[r2SCAN+rVV10] H-terminated Si(100)-(2×1), one H per dimer atom, after substituting I for 0.8 H per nm², surface area of 1.18 nm² per cell: number of back bonds broken in the simulation cell = 0.0
[r2SCAN+rVV10] initially bare Al(100), after adsorbing 18.9 Cl per nm², 1.27 nm² cell (remark: a rebuilt layer, which a real surface needn't reach): number of back bonds broken in the simulation cell = 56
[r2SCAN+rVV10] rearranged bare monoclinic HfO2(001) after adsorption of 0.9 HCl/nm², surface area of 1.05 nm² per cell: number of back bonds broken in the simulation cell = 0.0
[r2SCAN+rVV10] HF/AlN(10-10) (9.7 molecules nm⁻² adsorbed on the clean surface), surface area of 0.93 nm² per cell (remark: a rebuilt layer, which a real surface needn't reach): number of back bonds broken in the simulation cell = 6